Simulation summary

Within r2SCAN + one-dimensional multiphonon theory with HSE06 coupling, iridium replacing silicon in beta-silicon nitride (M_tot = 1 μ_B at q = 0, M_tot = 2 μ_B at q = -1) (remark: the spin is unsure; from an extrapolated curve; other routes probably dominate; such values missed their lab check badly, and real capture can be far faster) is found to have a direct multiphonon hole capture cross-section at 300 K, charge state -1 of 1.4e-20 cm².

Within HSE06 + one-dimensional multiphonon theory, iridium replacing silicon in 4H-silicon carbide (Si_h site, net magnetic moment 1 μB when the charge is 0 and 2 μB when it is -1) (remark: from an extrapolated curve; such values missed their lab check badly, and real capture can be far faster) is found to have a direct nonradiative multiphonon electron capture cross section at T = 300 K, initial charge state 0 of 9.3e-17 cm², a direct nonradiative multiphonon electron capture cross section at T = 150 K, initial charge state 0 of 9.8e-17 cm², a direct nonradiative multiphonon electron capture cross section at T = 450 K, initial charge state 0 of 1.2e-16 cm², a direct multiphonon electron capture coefficient at 300 K for the defect in charge state 0 of 1.8e-09 cm³/s and a thermal activation energy of σn near 300 K, electron capture at q = 0 of 0.01 eV.